Formula, Symmetry, Functional, Shortest Np–O bond length [Å], Shortest Ce–O bond length [Å], Shortest Np–Te bond length [Å]
CeNpO2Te, "I4mm, #107", r2SCAN meta-GGA, 2.35, 2.36, 3.51